Calculated properties

Task: estimate the DFT (r2SCAN) result for an In atom (neighbours O at 2.09, 2.09, 2.18, 2.20 and 2.22 Å; nearest metal Zn at 2.96 Å; 4.6 Å from the defect) at interstitial H (charge 0; as H on metal; nearest metals Zn at 1.6 Å, Zn at 1.7 Å, Zn at 2.8 Å, In at 2.9 Å and Zn at 3.4 Å) in a-In-Zn-O (cation ratio In:Zn = 1:3) (remark: a learned potential made the glass; the structure isn't a minimum in HSE06; this form is never the stable one in HSE06).
Answer: s-like net spin within the atom's PAW radius -0.001 electrons, atomic p spin population (PAW sphere) -0.001 electrons and d component of the site-projected spin magnetisation (PAW sphere) 0.000 electrons

Q: What does r²SCAN+rVV10 give for one Xe atom in hydrogenated amorphous silicon carbonitride (SiCN:H) with 39% H (modelled as Si36N22C28H54) (at one cell's bottleneck, in a ring of 12 Si, 5 C and 7 N atoms, centred 1.47 Å from the nearest atom of the undisturbed glass, closest contact Xe to H 2.54 Å, at the transition state) (remark: the glass is a bond-switching model)?
A: The harmonic wavenumber ν̃ of the highest-frequency guest mode in a rigid glass matrix is 130 cm⁻¹ and the ω_harm of the guest (2nd highest mode, fixed host) is 120 cm⁻¹.

Q: What does transition-state theory on rev-vdW-DF2//r²SCAN+rVV10 (no better than guessing on published processes) give for the initial uptake of MoCl5 after the inhibitor 2,2,6,6-tetramethyl-3,5-heptanedione (enol) (100 Pa; a layer with a one-molecule gap in each cell wherever it stays) on Mo(110) (bare) against a-Si3N4 terminated by NH2 at 4.3 per nm² and NH at 4.3 per nm² (p_precursor = 10 Pa) (remark: this method missed its lab check on sticking probabilities; first steps on ideal surfaces, not a film's selectivity; one patch of a glass that a learned potential made; the slab has a lower form; this approach missed its lab check on selectivity; uptake on Mo(110) may be too high; uptake on Si3N4 may be too high)?
A: The lg of the substrate-to-substrate uptake rate ratio, Mo(110) divided by Si3N4, T = 250 °C is 0.0 and the lg of the substrate-to-substrate uptake rate ratio, Mo(110) divided by Si3N4, T = 400 °C is 0.5.

Q: What does scalar-relativistic LDA give for the Si–Tc pair (neutral atoms, isolated) (lowest-lying state found, central collision (b = 0), energy in the centre-of-mass frame) (remark: not checked against measurements)?
A: The r_min(E = 1000 eV) is 0.521 Å and the r_min(E = 3000 eV) is 0.3512 Å.

Task: estimate the ωB97X-D3(BJ) result for the gas-phase abstraction TiCpCl3 + H → TiCpCl2 + HCl.
Answer: reaction entropy ΔS_r (298 K, 1 bar) 42.9 J/(mol K) and change in zero-point energy on reaction 11.5 kJ/mol

Task: estimate the r²SCAN ΔSCF on r²SCAN+rVV10 geometries result for a surface Ir atom (bonded to 9 Ir, and to Cl of the adsorbate; level with the adsorbate-free surface's top heavy atom; one of 4 alike) beside reacted BCl3 (split into BCl2 (on Ir) and Cl (on Ir)) on clean (111) surface of iridium (θ = 0.98 nm⁻²) (remark: its lab check passed, but had no case like this; other products may be lower).
Answer: binding energy E_b of the iridium 4f7/2 level with respect to the Fermi energy after calibration to one experimental line 60.47 eV, ΔBE(Ir 4f7/2) vs. the substrate peak -0.34 eV, Ir 4f7/2 core-level shift excluding final-state screening, relative to the same line of the substrate -0.34 eV and Ir 4f7/2 core-level shift from the substrate line (final-state part only) 0.00 eV

Q: What does RPBE//rev-vdW-DF2 give for CN(a) → C(a) + N(a) over the Si/Ti-terminated Ti5Si3(0001) facet (remark: the program warned about an electronic state)?
A: The activation energy from the adsorbed reactant is 1.60 eV.

Task: estimate the HSE06 on r²SCAN+rVV10 geometries result for a free-standing (001) film of 7 cation layers cut from θ (C2/m) Al2O3 (indexed on a 11.8 × 2.9 × 5.6 Å cell, bare) (remark: not checked against measurements; the k-mesh can miss a band edge).
Answer: IE (higher-E_vac face) 9.46 eV, surface ionization potential on the side where the vacuum level lies lower 7.65 eV, E_vac − E_CBM at the surface with the higher vacuum level 4.75 eV, electron affinity of the surface with the lower vacuum level 2.95 eV and calculated E_gap (counting any surface states) 4.71 eV